InGaSeTe (Amm2) by PBE => theoretical energy band gap 0.00 eV